GGA-PBEsol predicts that Ti5WZn2 (I4/mmm) has a formation energy of -0.11 eV/atom.

As measured, MgTiO3 (geikielite, R-3) has a formation enthalpy of -1572.6 kJ/mol (298.15 K). GGA-PBEsol predicts that MgTiO3 (P4mm) (remark: doubtful: it includes the strain energy of another functional's geometry) has a formation energy of -2.78 eV/atom.

RPA@r2SCAN predicts that Cs2Ca2PAs (P4mm) (remark: doubtful: it includes the strain energy of another functional's geometry) has a formation energy of -0.98 eV/atom.

rVV10 predicts that C12H4I4Se2S4 (P-1) has a formation energy of 0.16 eV/atom.

r2SCAN meta-GGA predicts that AgAlS2 (R-3m) has a formation energy of -0.88 eV/atom.

HSE06 hybrid DFT gives FrK2AgAu2Sb2 (C2/m) a formation energy of -0.49 eV/atom.

r2SCAN+D4 gives C18H10Se2 (P21/c) a formation energy of 0.02 eV/atom.

N12 predicts that Pb3SnSe3Te (Amm2) has a formation energy of -0.40 eV/atom.

MS1 gives MnTe3 (P21/m) (remark: doubtful: it includes the strain energy of another functional's geometry) a formation energy of -0.10 eV/atom.

rev-vdW-DF2 predicts that TiSn2Se6 (R-3) has a formation energy of -0.54 eV/atom.

GGA-PBEsol predicts that Co3Cu5 (P4/mmm) has a formation energy of 0.14 eV/atom.

rVV10 predicts that Bi2SbGaS6 (R3m) has a formation energy of -0.46 eV/atom.